Simulation summary

With HSEsol, we obtain for the (1 1 0) facet of ZrRuIrAl [F-43m, No. 216] (6.6 Å thin film) a work function φ of 4.43 eV.

With rev-vdW-DF2, we obtain for an atomically thin sheet of NbNiTe₅ [Cmcm, No. 63] (1-layer-thick film) a work function φ of 4.80 eV.

With PBEsol, we obtain for the (100) surface of V3C [Pmmn] (10.4 Å film) a work function φ of 4.71 eV.

Calculations on a (110)-cut slab of Nb₈Mo (thickness of about 14 Å, with substitution of the outermost Nb by Ta) with HSE06 yield a work function φ of 4.95 eV.